DFT results

According to r2SCAN, Li2Mn4Au3 in C2 has a density of 9.84 g cm⁻³, a decomposition energy (negative if stable) of 32 meV atom⁻¹, a cohesive energy of the solid of 3.28 eV/atom and a Fermi-level density of states of 0.36 per eV per atom. Experimentally, BaTiO3 (P4mm) has a band gap of 3.3 eV (n-type). At the DD-r2SCANH with spin-orbit coupling level, hexagonal BaTiO3 in P63/mmc shows a computed bandgap of 3.8 eV. At the r2SCAN level, Cu5 Ni2 O8 in Immm shows a density of 5.28 g cm⁻³, a decomposition energy (negative if stable) of 102 meV atom⁻¹, a cohesive energy of the solid of 4.20 eV/atom and a Fermi-level density of states of 0.27 per eV per atom. According to r2SCAN+U, F7 Pd1 V1 in P-1 has a formation energy from the elements of -2.3 eV/atom. According to r2SCAN, Ba2 Br2 O2 Zn1 in C2/m has a compression modulus of 37 GPa. According to r2SCAN, C1 Si3 Yb5 in P63/mcm has a cell volume per atom of 21 Å³ per atom. According to r2SCAN, TiAu4ZnGa2 in P4/mmm has a formation energy from the elements of -0.2 eV/atom. According to r2SCAN, Mo1 Sm6 Te2 in P-62m (remark: 4f moments left out) has a net magnetization of 0.2 μB per atom. According to r2SCAN, Cl2 F2 Tc1 in P-421m has a cell volume per atom of 19 Å³ per atom. According to PBE, Al1 Gd1 Si1 in I41md has a computed bandgap of 0.0 eV. According to r2SCAN, Pd1 Sn1 Y1 in Pnma has a formation energy from the elements of -1.0 eV/atom. At the r2SCAN+U level, F5 O1 V2 in Ima2 shows a density of 2.60 g cm⁻³ and a decomposition energy (negative if stable) of 36 meV atom⁻¹.